First-principles data

## RhGaO4 (I41md), (100) surface, 9.5 Å film
HSE06 results
remark: doubtful: it includes the strain energy of another functional's geometry
surface energy σ: 1.18 J/m²

## AlB2-type B₂Nb (P6/mmm), ruthenium atom occupying a niobium lattice site, 12.5% Ru substitution
r2SCAN results
a-axis lattice constant: 3.076 Å
c-axis lattice parameter: 3.363 Å
mean dopant–neighbour distance over the 12 closest atoms: 2.473 Å
per-atom volume change ΔV/V0: -0.054 %

## Bi₂SSc₂Sr₂ (I4/mmm), neutral strontium-on-bismuth antisite, 35-atom supercell, referenced to the pure elements
PET-OMat-S (machine-learned potential) results
energy of formation: 3.80 eV

## As₃GeRh₆Sr (P6̄m2), antimony atom occupying an arsenic lattice site, sublattice concentration 1/9
optB88-vdW results
DOS within ~0.4 eV of EF: 0.474 states/eV per atom

## AgGaS₃Zn (Cm), (010) facet, 9.5-Å-thick slab
r2SCAN+D3(BJ) results
remark: doubtful: it includes the strain energy of another functional's geometry
surface energy σ: 0.57 J/m²

## CuFePd₃ (Cmcm), (110) facet, 7.6-Å-thick slab
r2SCAN+rVV10 results
remark: doubtful: it includes the strain energy of another functional's geometry
surface energy σ: 2.25 J/m²

## HfMgSc₂ (R3̄m), (101̄0) facet, 3.7-Å-thick slab
LDA results
remark: doubtful: it includes the strain energy of another functional's geometry
surface energy σ: 1.42 J/m²

## Mo₄Ta₅ (I4/mmm)
PET-MAD-S 1.6 (machine-learned potential) results
volume per atom: 17.0 Å^3/atom

## ordered ScTe₀.₇₅S₂.₂₅ (Cm)
OFR2 results
computed band gap Eg: 0.00 eV

## As₄Ga₄In₃P₃ (R3m), neutral indium-on-gallium antisite (site 4 of 4), 42-atom supercell, referenced to the pure elements
LDA results
remark: doubtful: it includes the strain energy of another functional's geometry
energy of formation: 0.18 eV

## SSeZr (Pmn2₁)
rVV10 results
hole eff. mass (directional harmonic avg.): 0.423 m_0

## Ga₃In₅P₆Sb₂ (Fmm2)
r2SCAN results
computed maximum bandgap in the neighbourhood of the Fermi energy: 0.704 eV
computed occupied-unoccupied gap: 0.704 eV

## Ge₃Nb₄V (I4/mcm), (101) facet, 11.2-Å-thick slab
r2SCAN results
work function Φ: 4.11 eV

## Hg₂MgSe₅Zn₂ (I4̄m2)
PBEsol results
remark: without LO-TO splitting
highest optical phonon frequency at Γ: 309 cm^-1

## Ca₅Zn₃ (Fmmm), silver atom occupying a zinc lattice site (site 2 of 3), sublattice concentration 1/12
r2SCAN+SOC results
DOS within ~0.4 eV of EF: 0.804 states/eV per atom

## GeAl2O4 (Ama2), neutral Ge vacancy, 42-atom cell, from the pure elements
SevenNet-0 (machine-learned potential) results
energy of formation: 2.55 eV